Computed values

Calculations on monoclinic Ni9CuAg2 [C2/m, No. 12] with DFT-PBEsol (remark: doubtful: it relaxed to a cell whose proportions differ from the given one's by over 8%) yield an energy of mixing ΔE_mix (reference states: Ni3Cu and Ni3Ag, both in space group R-3m) of 5.171 meV per atom, a νH of 0.330, a longitudinal sound velocity vl (polycrystalline) of 5.518 km/s, a transverse sound velocity vt of the polycrystalline aggregate of 2.780 km/s and a Debye temperature ΘD from the average sound velocity of 410.6 K.